Calculated properties

HoCo₂B₂ [I4/mmm, #139]
functional: GGA-PBE
crystallographic density Dx: 8.66 g/cm3
decomposition energy ΔEd (compound minus competing phases): -53 meV/atom
density of states at the Fermi level: 0.30 per eV per atom

YMgTl [F-43m, #216]
functional: r²SCAN
ΔEf: -0.32 eV per atom

AgSbCl [P-3m1, #164], compare: mixture
functional: LDA
volume V calculated within the local density approximation (LDA): 26.59 A^3/atom
formation energy in the local density approximation: -0.320 eV per atom

Y2SnICl [P2/m]
functional: HSE
calculated smallest direct band-gap energy Eg,dir: 0.22 eV